Calculated properties

Calculations on GaLiCs2Cl6 in Fm-3m with LDA (VWN) yield an electron band mass of 0.47 m_0.
With PW91, we obtain for hafnium(IV) nitride in I-43d a formation energy from the elements of -1.5 eV atom⁻¹.